Computed values

revPBE predicts that the (110) surface of monoclinic Al2Hf6CN (No. 12) (12.7 Å thick film) (remark: doubtful: it includes the strain energy of another functional's geometry) has a specific surface energy of 2.3 J/m².

vdW-DF-cx gives the (110) surface of Hf5CN4 (I4/m) (15.3 Å film) (remark: doubtful: it includes the strain energy of another functional's geometry) a specific surface energy of 2.6 J/m².